Computed values

- Ba1 In2 O8 W2 in R$\bar{3}$m: r2SCAN meta-GGA total magnetic moment per atom 0.00 μB/atom
- K4Ag2O in I4/mmm: r2SCAN+rVV10 total magnetic moment per atom 0.00 μB/atom
- Ba2 N2 Pd1 Rh1 in Pmmm: r2SCAN meta-GGA total magnetic moment per atom 0.00 μB/atom
- Ba2SiAs4 in I-42d: r2SCAN meta-GGA total magnetic moment per atom 0.00 μB/atom